First-principles data

[scalar-relativistic Hartree-Fock] an isolated pair of neutral Tl and Bi atoms, lowest electronic state found, relative to the separate atoms (remark: not checked against measurements): interaction energy at a separation of 1 Å = 450.9 eV, interaction energy at a separation of 1.1 Å = 289.7 eV
[r2SCAN-D4//ωB97X-D3(BJ)] the gas-phase dissociative electron attachment e⁻ + TeH(NCO) → Te(NCO) + H⁻ (remark: not checked against measurements): minimum energy thermochemically required for the reaction at 0 K = 1.84 eV
[RPBE] single molybdenum atom on the (110) face of tungsten (remark: the same calculation in r2SCAN+rVV10 missed its lab check on metal adatoms): adatom binding energy relative to the free atom (negative = bound) = -5.134 eV
[B2GP-PLYP-D3(BJ)//ωB97X-D3(BJ)] gas-phase dissociative electron attachment e⁻ + EtPO3H2 → CH3CHP(O)(OH)2⁻ + H, parent molecule: ethylphosphonic acid (remark: not checked against measurements): minimum energy thermochemically required for the reaction at 0 K = 2.65 eV
[HSE06 ΔSCF on r2SCAN geometries] a-In–Ga–Zn–O with cation ratio In:Ga:Zn = 4:2:3, O atom (of those within 4 Å) whose 1s level changes most at an O vacancy (charge 0) (remark: not checked against measurements; a learned potential made the glass; some sites may ionize in a larger cell; some sites include a lasting rearrangement of the glass): O 1s core-level shift (CLS) averaged over 19 sites and referenced to the mean O binding energy in the defect-free film = -0.26 eV, XPS binding-energy shift of O 1s from the oxygen average in the defect-free film (lowest value among 19 sites) = -0.98 eV, O 1s core-level shift (CLS) from the mean O 1s BE of the defect-free film, maximum across 19 sites = 0.36 eV, site-to-site variation (1σ) in the O 1s core-level shift across 19 sites = 0.36 eV, O 1s XPS binding energy shift from the oxygen average of the defect-free film, mean of the 3 sites coordinated to 3 In and 1 Zn = -0.20 eV, mean O 1s core-level binding-energy shift over the 3 sites bonded to 1 In, 1 Ga and 1 Zn (relative to the O mean in the defect-free film) = -0.51 eV
[ωB97M(2)//PBE0-D3(BJ)] gas-phase reaction SbBr3 + NH3 → SbBr2(NH2) + HBr (remark: not checked against measurements): enthalpy of reaction at 298 K = 75.9 kJ mol⁻¹
[r2SCAN + a Boltzmann size-effect model] ZrCo2Si2 [I4/mmm], (110) top surface, current along [1-10], single crystal with fully diffuse surfaces (remark: not checked against measurements; its bulk resistivity comes from a calculation that missed its lab check): square-wire resistivity at 295 K and 5 nm linewidth = 50.6 μΩ-cm, square-wire resistivity at 295 K and 10 nm linewidth = 34.2 μΩ-cm, square-wire resistivity at 295 K and 20 nm linewidth = 25.5 μΩ-cm
[ωB97M-V/C-PCM//B3LYP-D4] Ga-P bond-breaking step in wet etching of GaP (modeled by the Ga(OH)2(H2O)-PH2 cluster) by liquid water, microsolvated by 4 additional waters, hydrolysis in pure water (remark: this method missed its lab check; the metal has fewer neighbors than in many solids, so may react far more easily than its film; the metal may hold too few waters; ωB97M-V's barriers on metals are below measured ones): Δ‡G at 25 °C (greatest increase from the reactants or any preceding local minimum) = 77.8 kJ mol⁻¹, log10 of the pseudo-first-order Eyring rate constant per bond in s⁻¹ at 25 °C in pure water = -0.8
[ωB97M-V//ωB97X-D3(BJ)] GeCl2Br2⁻(g) → GeCl2Br⁻(g) + Br(g) (remark: not checked against measurements): dissociation energy at 0 K = 1.36 eV
[LAK on r2SCAN geometries] amorphous oxide of Ga and Zn in the atomic ratio 1:5, Zn atom (neighbours O at 1.93, 1.93 and 1.99 Å; nearest metal Zn at 2.53 Å; 2.21 Å from the defect) at an O vacancy (charge +1; the missing O was bonded to 5 Zn; nearest metals Zn at 2.2 Å, Zn at 2.2 Å, Zn at 2.3 Å, Zn at 2.4 Å and Zn at 2.7 Å) (remark: a learned potential made the glass; it may ionize in a larger cell; this form is never the stable one in HSE06): integrated s spin density within the atom's PAW sphere = 0.031 electrons, spin-up minus spin-down p occupancy of the atom's PAW sphere = 0.039 electrons, spin-up minus spin-down d occupation in the atom's PAW sphere = 0.015 electrons
[RPBE ΔSCF on r2SCAN+rVV10 geometries] adsorbate-free Ru(0001), N atom (in C8H24N4Ta; bonded to 2 C and Ta, and to Ru of the surface; N-C 1.46 Å, N-Ta 2.32 Å, N-surface Ru 2.15 Å) of reacted Ta(NMe2)5 (split into C8H24N4Ta (on Ru) and C2H6N (on Ru)), adsorbed at a surface density of 0.99 × 10¹⁴ per cm² (remark: not checked against measurements; other products may be lower): N 1s binding energy shift relative to the average over inequivalent N atoms bonded to 2 C and Ta in gas-phase Ta(NMe2)5, with the work function of the adsorbate-free surface added = 0.59 eV
[ωB97M-V//ωB97X-D3(BJ)] gaseous AlMe(NHMe), name: methyl(methylamido)aluminium (remark: not checked against measurements): ionization energy without geometry relaxation = 7.04 eV, IE_ad = 6.16 eV, EA (vertical) = 0.66 eV, adiabatic electron affinity = 1.04 eV, vertical detachment energy of the anion = 1.27 eV
[HSE06-D3(BJ) on r2SCAN+rVV10 geometries] bilayer of MoSSe (S-Mo-Se from the bottom) on MoSe2 sliding from AbA BcB to AbA CaC stacking, atomic planes listed from the bottom, A/B/C for anions, layers strained to share one in-plane unit cell (remark: not checked against measurements): electrostatic potential step change (top − bottom, in vacuum) = 109.2 mV, switchable out-of-plane polarization P_2D (half the absolute change in dipole per area) = 0.484 pC/m
[optB86b-vdW on r2SCAN geometries] cubic WN [No. 221], substitutional Mo impurity at the W site (remark: not checked against measurements): heat of solution of molybdenum (references: bulk Mo and bulk W) = -0.03 eV
[r2SCAN+rVV10] unsupported (110) nanosheet comprising 8 cationic layers of orthorhombic Pca21-HfO2, polar axis along c, under +3% biaxial strain, clean surfaces (remark: the same calculation in HSE06 missed its lab check; the k-mesh can miss a band edge): depth of the bulk valence band maximum below the average of the two surface vacuum levels = 6.23 eV
[ωB97M-V//ωB97X-D3(BJ)] gas-phase reaction WF6 + Si(OCH3)(OSiH3)3 → W(CH3O)F5 + SiF(OSiH3)3, second reactant: a molecular model of a methoxy group; surface modeled: silica (remark: not checked against measurements; part of the path wasn't followed, so the barrier may be higher): 298 K enthalpy of the transition structure on the singlet PES relative to infinitely separated reactants = 44.5 kJ mol⁻¹